Calculated properties

tetragonal Co5NiAl2 (#139) by HSE06 → isotropic Poisson ratio (VRH) 0.372, polycrystalline longitudinal sound velocity 5.452 km/s, polycrystalline transverse sound velocity 2.458 km/s, Debye temperature from elastic constants 362.1 K
tetragonal BaCu2AlS4 (#121) by optB88-vdW (remark: doubtful: it includes the strain energy of another functional's geometry) → formation enthalpy -1.2 eV/atom